DFT results

- Zn2Ba2AsSbF2 in P4mm, -1.5% strain applied along the [100] axis: PET-MAD-S 1.6 (machine-learned potential) volume 22.6 Å³ per atom